1. zinc-blende SiC, O–vacancy defect pair (O<sub>C</sub>–V<sub>Si</sub>), 3C polytype, charge 0, spin 1, about C3v symmetry, nucleus: Si with 4 C at 1.83 to 1.91 Å, 1.83 Å from the atom with the most spin, mean of 6 alike: PBEsol on HSE06 geometries (remark: the isotropic part lacks core polarization) Fermi-contact hyperfine coupling a for silicon-29 7.89 MHz, axial spin-dipolar term b of the ²⁹Si A-tensor (A∥ = a<sub>iso</sub> + 2b) -0.47 MHz
2. diamond cubic Si (Fd-3m), vanadium interstitial defect, charge 0, spin 5/2, about Td symmetry, nucleus: Si with 4 Si at 2.35 to 2.36 Å, 4.51 Å from the atom with the most spin, mean of 12 alike: DD-PBE0 on HSE06 geometries (remark: the ground state is unsure; the isotropic part lacks core polarization) Fermi-contact hyperfine coupling a for silicon-29 -4.50 MHz, axial spin-dipolar term b of the ²⁹Si A-tensor (A∥ = a<sub>iso</sub> + 2b) -0.07 MHz
3. alpha-quartz SiO<sub>2</sub>, Cu on the Si site, charge -1, spin 1, about C2 symmetry, nucleus: Si with 4 O at 1.60 to 1.62 Å, 5.91 Å from the atom with the most spin, mean of 2 alike: r2SCAN on HSE06 geometries (remark: the isotropic part lacks core polarization) Fermi-contact hyperfine coupling a for silicon-29 -0.77 MHz, axial spin-dipolar term b of the ²⁹Si A-tensor (A∥ = a<sub>iso</sub> + 2b) -0.16 MHz
4. β-Si<sub>3</sub>N<sub>4</sub>, O–O defect pair (O<sub>N</sub>–O<sub>i</sub>), charge 0, spin 1/2, on the N site with 3 Si at a mean 1.73 Å, about Cs symmetry, nucleus: Si with 4 N at 1.71 to 1.77 Å, 2.92 Å from the atom with the most spin, mean of 2 alike: hybrid DFT (HSE06) (remark: the isotropic part lacks core polarization) Fermi-contact hyperfine coupling a for silicon-29 8.48 MHz, axial spin-dipolar term b of the ²⁹Si A-tensor (A∥ = a<sub>iso</sub> + 2b) -0.81 MHz
5. zinc-blende Si<sub>0.5</sub>Ge<sub>0.5</sub>, Cu on the Si site, an ordered alloy, charge -2, spin 1/2, about Cs symmetry, nucleus: Si with 4 Ge at 2.39 to 2.41 Å, 5.96 Å from the atom with the most spin: hybrid DFT (HSE06) (remark: the isotropic part lacks core polarization) Fermi-contact hyperfine coupling a for silicon-29 -9.28 MHz, axial spin-dipolar term b of the ²⁹Si A-tensor (A∥ = a<sub>iso</sub> + 2b) -2.02 MHz